{"compound": "a-InGaZnO (In:Ga:Zn = 1:1:4)", "system": "O atom (bonded to 2 In and 2 Zn; 2.84 Å from the defect) at an O vacancy holding two H (charge +2; as one H on metal and a hydroxyl; the missing O was bonded to 2 In and 2 Zn; nearest metals In at 1.9 Å, Zn at 2.1 Å, Zn at 2.2 Å, Ga at 3.1 Å and In at 3.2 Å)", "method": "LAK on r2SCAN geometries", "remark": "such values missed their lab check; a learned potential made the glass", "quadrupole coupling C_Q of ¹⁷O [MHz]": 2.05}
{"compound": "amorphous oxide of In and Ga in the atomic ratio 1:1", "system": "O atom (bonded to 1 In and 2 Ga at 1.81 to 2.14 Å), defect-free, quenched sample 5", "method": "LAK on r2SCAN geometries", "remark": "such values missed their lab check; a learned potential made the glass", "quadrupole coupling C_Q of ¹⁷O [MHz]": 4.60}
{"compound": "amorphous oxide of In and Ga in the atomic ratio 1:5", "system": "O atom (bonded to 3 Ga; 3.03 Å from the defect) at an O vacancy holding one H (charge +1; as H on metal; the missing O was bonded to 1 In and 2 Ga; nearest metals Ga at 1.9 Å, Ga at 2.1 Å, In at 2.2 Å, Ga at 3.6 Å and Ga at 3.6 Å)", "method": "r2SCAN meta-GGA", "remark": "such values missed their lab check; a learned potential made the glass; the sign means little, as η is near 1", "quadrupole coupling C_Q of ¹⁷O [MHz]": -4.52, "field-gradient asymmetry η": 0.92}
{"compound": "amorphous oxide of Ga and Zn in the atomic ratio 2:1", "system": "O atom (bonded to 3 Ga; 3.28 Å from the defect) at an O vacancy (charge +2; the missing O was bonded to 3 Ga; nearest metals Ga at 2.0 Å, Ga at 2.5 Å, Ga at 3.1 Å, Ga at 3.5 Å and Ga at 3.5 Å)", "method": "r2SCAN meta-GGA", "remark": "such values missed their lab check; a learned potential made the glass", "quadrupole coupling C_Q of ¹⁷O [MHz]": 4.76, "field-gradient asymmetry η": 0.80}
{"compound": "a-InGaZnO (In:Ga:Zn = 3:1:1)", "system": "O atom (bonded to 3 In; 3.71 Å from the defect) at an O vacancy with one H 2.2 Å away (charge -1; as H on metal; the missing O was bonded to 4 In; the metals nearest to the vacant site are In at 1.8 Å, In at 2.0 Å, In at 2.4 Å, In at 2.6 Å and In at 3.7 Å)", "method": "r2SCAN meta-GGA", "remark": "such values missed their lab check; a learned potential made the glass; it may ionize in a larger cell; metals trap two of the electrons, and in HSE06 such forms are almost never as stable as charge +1", "quadrupole coupling C_Q of ¹⁷O [MHz]": 5.23, "field-gradient asymmetry η": 0.60}
{"compound": "a-InGaZnO (In:Ga:Zn = 3:2:1)", "system": "O atom (bonded to 3 In and 1 Ga; to 2 In and 1 Ga without the defect; 2.74 Å from the defect) at interstitial H (charge -1; as H on metal; nearest metals Ga at 1.6 Å, Ga at 2.9 Å, In at 3.0 Å, Zn at 3.5 Å and Ga at 3.5 Å)", "method": "HSE06 on r2SCAN geometries", "remark": "such values missed their lab check; a learned potential made the glass; usually not the lowest form at this charge", "quadrupole coupling C_Q of ¹⁷O [MHz]": 1.63}
{"compound": "amorphous oxide of In and Ga in the atomic ratio 3:1", "system": "O atom (bonded to 3 In; 3.91 Å from the defect) at interstitial H (charge -1; as H on metal; nearest metals In at 1.9 Å, In at 2.0 Å, Ga at 2.7 Å, In at 3.2 Å and In at 3.2 Å)", "method": "HSE06 on r2SCAN geometries", "remark": "such values missed their lab check; a learned potential made the glass; usually not the lowest form at this charge; includes a lasting rearrangement of the glass", "quadrupole coupling C_Q of ¹⁷O [MHz]": 4.15}
{"compound": "a-InGaZnO (In:Ga:Zn = 2:1:1)", "system": "O atom (bonded to 3 In, 1 Ga and 1 Zn at 1.90 to 2.60 Å), defect-free, quenched sample 8", "method": "LAK on r2SCAN geometries", "remark": "such values missed their lab check; a learned potential made the glass; the sign means little, as η is near 1", "quadrupole coupling C_Q of ¹⁷O [MHz]": 1.50}
{"compound": "amorphous Ga-Zn oxide (Ga:Zn = 5:1)", "system": "O atom (bonded to 3 Ga; 3.98 Å from the defect) at interstitial H (charge -1; as a hydroxyl; nearest metals Zn at 2.5 Å, Ga at 2.5 Å, Zn at 2.6 Å, Ga at 2.8 Å and Ga at 3.0 Å)", "method": "r2SCAN meta-GGA", "remark": "such values missed their lab check; a learned potential made the glass; metals trap two of the electrons", "quadrupole coupling C_Q of ¹⁷O [MHz]": 5.39, "field-gradient asymmetry η": 0.08}
{"compound": "amorphous In-Zn oxide (In:Zn = 5:1)", "system": "O atom (bonded to 3 In at 2.04 to 2.14 Å), defect-free, quenched sample 5", "method": "r2SCAN with semicore states", "remark": "such values missed their lab check; a learned potential made the glass", "quadrupole coupling C_Q of ¹⁷O [MHz]": 4.45}
{"compound": "a-InGaZnO (In:Ga:Zn = 1:1:2)", "system": "O atom (bonded to 1 Ga and 2 Zn; 3.33 Å from the defect) at interstitial H (charge +1; as a hydroxyl; nearest metals Zn at 2.4 Å, Zn at 2.6 Å, Zn at 2.8 Å, Ga at 2.9 Å and In at 3.0 Å)", "method": "r2SCAN meta-GGA", "remark": "such values missed their lab check; a learned potential made the glass; includes a lasting rearrangement of the glass", "quadrupole coupling C_Q of ¹⁷O [MHz]": 4.95, "field-gradient asymmetry η": 0.26}
{"compound": "amorphous oxide of In and Zn in the atomic ratio 1:2", "system": "O atom (bonded to 1 In and 3 Zn; 2.56 Å from the defect) at an O vacancy holding two H (charge 0; as two H on metals; the missing O was bonded to 2 In and 1 Zn; nearest metals Zn at 1.8 Å, In at 1.9 Å, In at 2.4 Å, In at 3.1 Å and Zn at 3.6 Å)", "method": "LAK on r2SCAN geometries", "remark": "such values missed their lab check; a learned potential made the glass; the sign means little, as η is near 1", "quadrupole coupling C_Q of ¹⁷O [MHz]": -1.49}
{"compound": "amorphous oxide of In and Zn in the atomic ratio 2:1", "system": "O atom (bonded to 3 In and 1 Zn; 3.71 Å from the defect) at an O vacancy (charge 0; the missing O was bonded to 3 In and 1 Zn; nearest metals In at 1.7 Å, In at 2.2 Å, Zn at 2.3 Å, In at 2.7 Å and Zn at 3.4 Å)", "method": "LAK on r2SCAN geometries", "remark": "such values missed their lab check; a learned potential made the glass; it may ionize in a larger cell", "quadrupole coupling C_Q of ¹⁷O [MHz]": -2.19}
{"compound": "amorphous oxide of In and Zn in the atomic ratio 1:1", "system": "O atom (bonded to 2 In and 2 Zn at 1.97 to 2.31 Å), defect-free, quenched sample 5", "method": "LAK on r2SCAN geometries", "remark": "such values missed their lab check; a learned potential made the glass; the sign means little, as η is near 1", "quadrupole coupling C_Q of ¹⁷O [MHz]": 2.24}
{"compound": "a-InGaZnO (In:Ga:Zn = 1:3:2)", "system": "O atom (bonded to 1 In and 2 Ga; 3.78 Å from the defect) at an O vacancy (charge +2; the missing O was bonded to 1 In, 2 Ga and 1 Zn; nearest metals In at 2.1 Å, Zn at 2.3 Å, Ga at 2.4 Å, Ga at 2.4 Å and In at 2.8 Å)", "method": "LAK on r2SCAN geometries", "remark": "such values missed their lab check; a learned potential made the glass", "quadrupole coupling C_Q of ¹⁷O [MHz]": 3.20}
{"compound": "amorphous oxide of In and Ga in the atomic ratio 1:2", "system": "O atom (bonded to 1 In and 2 Ga; 3.69 Å from the defect) at an O vacancy (charge 0; the missing O was bonded to 3 Ga; nearest metals Ga at 1.6 Å, Ga at 1.7 Å, Ga at 2.3 Å, Ga at 2.9 Å and Ga at 3.1 Å)", "method": "LAK on r2SCAN geometries", "remark": "such values missed their lab check; a learned potential made the glass; the sign means little, as η is near 1", "quadrupole coupling C_Q of ¹⁷O [MHz]": -4.29}
{"compound": "a-InGaZnO (In:Ga:Zn = 2:3:1)", "system": "O atom (bonded to 2 In and 1 Ga at 1.86 to 2.11 Å), defect-free, quenched sample 6", "method": "r2SCAN with semicore states", "remark": "such values missed their lab check; a learned potential made the glass", "quadrupole coupling C_Q of ¹⁷O [MHz]": 4.66}
{"compound": "amorphous Ga2O3", "system": "O atom (bonded to 3 Ga; 2.41 Å from the defect) at an O vacancy holding one H (charge -1; as H on metal; the missing O was bonded to 3 Ga; nearest metals Ga at 1.5 Å, Ga at 1.7 Å, Ga at 2.0 Å, Ga at 3.1 Å and Ga at 3.3 Å)", "method": "HSE06 on r2SCAN geometries", "remark": "such values missed their lab check; a learned potential made the glass; metals trap two of the electrons; the sign means little, as η is near 1", "quadrupole coupling C_Q of ¹⁷O [MHz]": 4.21}
{"compound": "amorphous In-Ga oxide (In:Ga = 2:1)", "system": "O atom (bonded to 3 In and 1 Ga at 1.98 to 2.53 Å), defect-free, quenched sample 3", "method": "LAK on r2SCAN geometries", "remark": "such values missed their lab check; a learned potential made the glass", "quadrupole coupling C_Q of ¹⁷O [MHz]": 3.69}
{"compound": "amorphous In-Ga-Zn oxide (In:Ga:Zn = 1:4:1)", "system": "O atom (of a hydroxyl; neighbours Zn at 2.01 Å (which has 4 O), In at 2.16 Å (5 O); H at 0.966 Å; 0.97 Å from the defect) at interstitial H (charge -1; as a hydroxyl; nearest metals Zn at 2.7 Å, In at 2.7 Å, In at 3.1 Å, Zn at 3.2 Å and Ga at 3.3 Å)", "method": "HSE06 on r2SCAN geometries", "remark": "such values missed their lab check; a learned potential made the glass; metals trap two of the electrons, and in HSE06 such forms are almost never as stable as charge +1", "quadrupole coupling C_Q of ¹⁷O [MHz]": -6.84, "field-gradient asymmetry η": 0.59}
{"compound": "a-InGaZnO (In:Ga:Zn = 4:1:1)", "system": "O atom (bonded to 2 In, 1 Ga and 1 Zn; 3.08 Å from the defect) at an O vacancy with one H 3.7 Å away (charge -1; as H on metal; the missing O was bonded to 4 In; the metals nearest to the vacant site are Ga at 1.7 Å, In at 1.7 Å, In at 1.8 Å, In at 3.2 Å and Zn at 3.6 Å)", "method": "r2SCAN meta-GGA", "remark": "such values missed their lab check; a learned potential made the glass; it may ionize in a larger cell; metals trap two of the electrons, and in HSE06 such forms are almost never as stable as charge +1; the sign means little, as η is near 1", "quadrupole coupling C_Q of ¹⁷O [MHz]": 1.26, "field-gradient asymmetry η": 0.99}
{"compound": "amorphous oxide of Ga and Zn in the atomic ratio 1:5", "system": "O atom (of a hydroxyl; neighbours Ga at 1.84 Å (which has 4 O), Zn at 2.03 Å (4 O); H at 0.987 Å; 0.99 Å from the defect) at interstitial H (charge +1; as a hydroxyl; nearest metals Zn at 2.3 Å, Zn at 2.4 Å, Zn at 2.4 Å, Ga at 2.6 Å and Zn at 3.1 Å)", "method": "HSE06 on r2SCAN geometries", "remark": "such values missed their lab check; a learned potential made the glass; includes a lasting rearrangement of the glass; the sign means little, as η is near 1", "quadrupole coupling C_Q of ¹⁷O [MHz]": -5.91, "field-gradient asymmetry η": 0.91}
{"compound": "a-InGaZnO (In:Ga:Zn = 1:3:6)", "system": "O atom (neighbours Ga at 1.90 Å (which has 4 O), Zn at 1.99 Å (4 O), Zn at 2.07 Å (4 O), Zn at 2.10 Å (4 O); 2.2 Å from the defect) at an O vacancy (charge +2; the missing O was bonded to 2 Ga and 1 Zn; nearest metals Ga at 2.0 Å, Zn at 2.5 Å, Zn at 3.1 Å, Ga at 3.2 Å and Zn at 3.4 Å)", "method": "LAK on r2SCAN geometries", "remark": "such values missed their lab check; a learned potential made the glass; includes a lasting rearrangement of the glass", "quadrupole coupling C_Q of ¹⁷O [MHz]": -2.89, "field-gradient asymmetry η": 0.57}
{"compound": "amorphous In-Ga-Zn oxide (In:Ga:Zn = 10:1:1)", "system": "O atom (bonded to 3 In; 3.93 Å from the defect) at an O vacancy (charge 0; the missing O was bonded to 4 In; nearest metals In at 1.8 Å, In at 2.0 Å, In at 2.4 Å, In at 2.7 Å and In at 3.9 Å)", "method": "LAK on r2SCAN geometries", "remark": "such values missed their lab check; a learned potential made the glass", "quadrupole coupling C_Q of ¹⁷O [MHz]": 2.92}
{"compound": "a-InGaZnO (In:Ga:Zn = 2:1:3)", "system": "O atom (bonded to 1 In and 3 Zn; 3.44 Å from the defect) at an O vacancy (charge +2; the missing O was bonded to 2 Ga and 2 Zn; nearest metals Ga at 2.1 Å, Zn at 2.2 Å, Zn at 2.4 Å, Ga at 2.4 Å and Zn at 3.2 Å)", "method": "HSE06 on r2SCAN geometries", "remark": "such values missed their lab check; a learned potential made the glass; the sign means little, as η is near 1", "quadrupole coupling C_Q of ¹⁷O [MHz]": 1.26}
{"compound": "amorphous oxide of In and Zn in the atomic ratio 1:3", "system": "O atom (bonded to 4 Zn at 1.96 to 2.01 Å), defect-free, quenched sample 7", "method": "LAK on r2SCAN geometries", "remark": "such values missed their lab check; a learned potential made the glass", "quadrupole coupling C_Q of ¹⁷O [MHz]": -1.45}
{"compound": "a-InGaZnO (In:Ga:Zn = 5:1:3)", "system": "O atom (neighbours Ga at 1.88 Å (which has 5 O), Zn at 1.94 Å (5 O), Zn at 2.03 Å (4 O), In at 2.31 Å (6 O); 2.54 Å from the defect) at interstitial H (charge -1; as H on metal; nearest metals Zn at 1.7 Å, Zn at 1.9 Å, In at 2.3 Å, Ga at 2.4 Å and Zn at 3.1 Å)", "method": "r2SCAN meta-GGA", "remark": "such values missed their lab check; a learned potential made the glass; usually not the lowest form at this charge", "quadrupole coupling C_Q of ¹⁷O [MHz]": 1.64, "field-gradient asymmetry η": 0.55}
{"compound": "amorphous oxide of Ga and Zn in the atomic ratio 1:1", "system": "O atom (bonded to 1 Ga and 2 Zn; 3.11 Å from the defect) at an O vacancy holding two H (charge 0; as two H on metals; the missing O was bonded to 1 Ga and 2 Zn; nearest metals Ga at 1.8 Å, Zn at 2.0 Å, Zn at 2.1 Å, Zn at 2.8 Å and Zn at 3.7 Å)", "method": "r2SCAN meta-GGA", "remark": "such values missed their lab check; a learned potential made the glass", "quadrupole coupling C_Q of ¹⁷O [MHz]": 5.35, "field-gradient asymmetry η": 0.45}